Simulation summary

Calculations on Sn2SiS4 (P21/c) with rev-vdW-DF2 (remark: doubtful) yield an effective mass of electrons of 0.82 m_0.
With PBEsol, we obtain for cubic GeTiO<sub>3</sub> (remark: doubtful) an effective mass of electrons of 0.27 m_0.
With LDA, we obtain for defect chalcopyrite ZnGa2Se4 (I-4) (+2% biaxial strain in the (001) plane) an effective mass of electrons of 0.12 m_0.
With PBE+D3(BJ), we obtain for ScInCS (P3m1) (remark: doubtful) an effective mass of electrons of 1.38 m_0.
With PBE, we obtain for TaScO<sub>4</sub> (P-4m2, no. 115) (remark: doubtful) an effective mass of electrons of 0.64 m_0.
With PBE+rVV10L, we obtain for NbNaSeS (P-6m2, no. 187) (under uniaxial strain of -2.25% in the [0001] direction) an effective mass of electrons of 0.56 m_0.
With r²SCAN, we obtain for InYO<sub>3</sub> (R32, no. 155) an effective mass of electrons of 0.35 m_0.
With PBEsol, we obtain for ScBi2AlO6 (P-6m2) an effective mass of electrons of 0.29 m_0.